DFT results

Formula & Case & Functional & Remark & Maximum O displacement from the ideal position [Å] \\
\hline
perovskite-phase SrTiO$_{3}$ with Ba occupying 3 of the Sr sites in 4 formula units & lowest arrangement found, (001) film at 0% biaxial strain, space group Pm & r2SCAN+rVV10 & not checked against measurements; for one orientation of the dopants & 0.05 \\